Calculated properties

Task: estimate the r2SCAN+SOC result for the (0 1 0) surface of PdCs2S2 in Immm, no. 71 (t_film = 14.7 Å).
Answer: surface energy 0.48 J/m2

Q: What does r2SCAN+SOC give for the (001) surface of Pt2GaSi in P21/m (18.7 Å film)?
A: The surface energy is 1.38 J/m2.

Q: What does DFT-PBEsol give for the (11-20) surface of CdBeSSe in P3m1, no. 156 (t_film = 13.3 Å)?
A: The surface energy is -0.01 J/m2.

Q: What does rMS-RPBEl give for the (1 0 0) surface of Pd2YSi in Pnma, no. 62 (t_film = 10.9 Å) (remark: doubtful: it includes the strain energy of another functional's geometry)?
A: The surface energy is 1.64 J/m2.